bare CoSi2(111), ending in a Si-Co-Si trilayer, surface Co atom (bonded to 7 Si, and to Al of the adsorbate; 0.6 Å below the adsorbate-free surface's top heavy atom; one of 3 alike) beside reacted AlEt3 (split into C2H5Al (on Co and Si) and 2 × C2H5 (on Si)), coverage 0.91 per nm²; r2SCAN+rVV10 (remark: other products may be lower); minimum Co–Si bond length 2.26 Å; largest bonded Co–Si distance 2.36 Å; bond length between surface Co and adsorbate Al 2.72 Å